First-principles data

At the r2SCAN-L level, Ti2PdAl3 (R-3m) shows a magnetic moment per atom of 0.35 Bohr magnetons per atom.